Computed values

- Ti4GeC2S (#187): r2SCAN (remark: doubtful) phonon-induced electrical resistivity in the c direction at 300 K 48.35 μΩ cm
- Ta2SiP (P4mm): PBEsol (remark: doubtful: two programs disagree under PBEsol) phonon-induced electrical resistivity in the c direction at 300 K 52.62 μΩ cm
- LiIr (P-6m2): PBEsol (remark: doubtful) phonon-induced electrical resistivity in the c direction at 300 K 1604 μΩ cm, electronic mean free path at T = 300 K 9.176 nm
- MgSrAu2Zn2 (#164): r2SCAN (remark: doubtful) phonon-induced electrical resistivity in the c direction at 300 K 33.65 μΩ cm
- TaW2VP4 (#187): r2SCAN (remark: doubtful) phonon-induced electrical resistivity in the c direction at 300 K 17.50 μΩ cm
- YNi2Cu4 (#139): r2SCAN phonon-induced electrical resistivity in the c direction at 300 K 24.19 μΩ cm, electron-phonon mass enhancement parameter λ 0.205, electronic mean free path at T = 300 K 11.24 nm
- NbTiC (#129): r2SCAN phonon-induced electrical resistivity in the c direction at 300 K 174.3 μΩ cm, electron-phonon mass enhancement parameter λ 0.566, electronic mean free path at T = 300 K 3.455 nm
- BaMgAu (#129): PBEsol (remark: doubtful) phonon-induced electrical resistivity in the c direction at 300 K 67.15 μΩ cm
- LaPt3Cu2 (#191): r2SCAN phonon-induced electrical resistivity in the c direction at 300 K 14.36 μΩ cm
- Zr4SnC2Se (#187): r2SCAN (remark: doubtful) phonon-induced electrical resistivity in the c direction at 300 K 104.1 μΩ cm